Calculated properties

rev-vdW-DF2 predicts that a neutral vacant Se site (VSe) (next to 4 Zn) in Cd$_3$Zn$_5$S$_5$Se$_3$ in P1, triclinic (simulation box of 32 atoms) has a theoretical widest gap near the Fermi level of 1.235 eV and a theoretical gap between filled and empty levels of 1.235 eV.
HSE gives CaZnGe$_2$N$_4$ in I-4, tetragonal (remark: doubtful) a hole mass (harmonic mean over directions) of 1.693 m_e.